Simulation summary

* ordered Mg₀.₂Zn₀.₈S (P3m1), absolute temperature 600 K: r2SCAN lattice contribution to the thermal conductivity along a within one grain of size 100 nm 5.4 W m⁻¹ K⁻¹, lattice thermal conductivity κ_L of an individual 100 nm crystallite along the b axis 5.4 W m⁻¹ K⁻¹, lattice thermal conductivity along the c axis within a single 100 nm grain 2.6 W m⁻¹ K⁻¹
* ThPdIn (P-62m): r2SCAN wavenumber shift per unit pressure of the highest-lying mode 3.6 cm-1/GPa, Grueneisen coefficient of the highest-lying vibrational mode 2.15, minimum mode Grüneisen parameter for frequencies at or above 50 cm-1 1.4, bulk modulus B 105 GPa
* CuSe6F2 (P-1): r2SCAN+rVV10 (remark: without LO-TO splitting) ω_max(Γ) 561 1/cm
* HgZn₂Se₃ (Cc): r2SCAN+rVV10 highest phonon frequency ω_max 241 1/cm, highest longitudinal-optic mode frequency at the Brillouin zone centre 241 1/cm, average phonon wavenumber 138 1/cm, equivalent Debye temperature for the first phonon frequency moment 264 K, width of the widest forbidden frequency range between phonon bands 0 1/cm, zero-point energy correction 25.6 meV atom⁻¹
* iridium triarsenide (Im-3), holes: r2SCAN + SOC (remark: The undoped crystal's own electrons and holes change the coefficient by 10 μV/K or more up to 10¹⁸ per cm³ at 600 K and up to 10¹⁸ at 900 K, and the second set's often at heavier doping and lower temperature too. Those values hang on the gap, and on giving electrons and holes the same relaxation time. r2SCAN usually makes a gap too narrow. HSE06 gives these bands a gap of 0.78 eV) (PF/τ)_max (300 K) 0.96 ×10¹⁰ W/(m K² s), (PF/τ)_max (600 K) 2.8 ×10¹⁰ W/(m K² s), (PF/τ)_max (900 K) 5.5 ×10¹⁰ W/(m K² s)
* Sr₆Al₇O₁₆ (I-43d): r2SCAN √⟨u²⟩ per Cartesian component for Sr at 0 K 0.041 angstrom, √⟨u²⟩ per Cartesian component for Al at 0 K 0.043 angstrom, √⟨u²⟩ per Cartesian component for O at 0 K 0.058 angstrom
* CmTeCl (P4/nmm), absolute temperature 300 K: r2SCAN+rVV10 Λ_median of heat-carrying phonons 10 nm, median group velocity v_g of the heat carriers 2.0 km s⁻¹, median τ_ph (heat carriers) 6.4 ps
* chalcopyrite CuInSe2 (I-42d): r2SCAN √⟨u²⟩ per Cartesian component for Cu at 298 K 0.137 angstrom, √⟨u²⟩ per Cartesian component for In at 298 K 0.111 angstrom, √⟨u²⟩ per Cartesian component for Se at 298 K 0.105 angstrom
* MoO(PO4) (Cc): r2SCAN+U √⟨u²⟩ per Cartesian component for Mo at 298 K 0.068 angstrom, √⟨u²⟩ per Cartesian component for P at 298 K 0.068 angstrom, √⟨u²⟩ per Cartesian component for O at 298 K 0.096 angstrom
* Ba₃Ca₂Si₂N₆ (C2/c), absolute temperature 600 K: r2SCAN cubic anharmonic force as a percentage of the harmonic force at classical thermal displacements 21, percentage of the inverse lifetime of heat-carrying phonons due to four-phonon collisions 12, 100 × κ_C/(κ_P + κ_C) 28
* Cu₂HgSnTe₂Se₂ (C2): r2SCAN + SOC (remark: The undoped crystal's own electrons and holes change the coefficient by 10 μV/K or more up to 10¹⁹ per cm³ at 300 K, up to 10²⁰ at 600 K and up to 10²⁰ at 900 K, and the second set's often at heavier doping and lower temperature too. Those values, of which some even have their sign reversed, hang on the overlap, and on giving electrons and holes the same relaxation time. r2SCAN can close a real gap. HSE06 gives these bands a gap of 0.27 eV) thermopower of the undoped material at room temperature assuming DOS-proportional scattering -100 μV K⁻¹, thermopower of the undoped material at 600 K assuming DOS-proportional scattering -94 μV K⁻¹, thermopower of the undoped material at 900 K assuming DOS-proportional scattering -86 μV K⁻¹
* PtGeS (Pca2₁), electrons: r2SCAN + SOC (remark: The undoped crystal's own electrons and holes change the coefficient by 10 μV/K or more up to 10¹⁸ per cm³ at 900 K, and the second set's often at heavier doping and lower temperature too. Those values hang on the gap, and on giving electrons and holes the same relaxation time. r2SCAN usually makes a gap too narrow. HSE06 gives these bands a gap of 1.39 eV) maximum power factor divided by relaxation time at 600 K with a Seebeck coefficient magnitude of at least 100 μV/K 27 ×10¹⁰ W/(m K² s)
* K₄Y₃SbSe₈ (R-3m), absolute temperature 300 K: r2SCAN+rVV10 frequency at which the normalised accumulated lattice thermal conductivity reaches 50% 55 1/cm, frequency at which the normalised accumulated lattice thermal conductivity reaches 90% 133 1/cm
* YGaS₃ (Ama2): r2SCAN+rVV10 and r2SCAN average LO phonon energy 40 meV
* Cs₄CaMg₃F₁₂ (R-3m), electrons: r2SCAN + SOC thermoelectric power (TEP) at room temperature with doping of 1e+18 per cubic centimetre -393 μV K⁻¹, thermoelectric power (TEP) at room temperature with doping of 1e+19 per cubic centimetre -203 μV K⁻¹, thermoelectric power (TEP) at room temperature with doping of 1e+20 per cubic centimetre -63 μV K⁻¹
* Ca3AlAs3 (Pnma): HSE06 + SOC undoped thermopower at 600 K with ∇T along a -367 μV K⁻¹, undoped thermopower at 900 K with ∇T along a -338 μV K⁻¹, undoped b-axis Seebeck coefficient at 600 K -750 μV K⁻¹, undoped b-axis Seebeck coefficient at 900 K -578 μV K⁻¹, intrinsic Seebeck coefficient along the c axis at 600 K 370 μV K⁻¹, intrinsic Seebeck coefficient along the c axis at 900 K 106 μV K⁻¹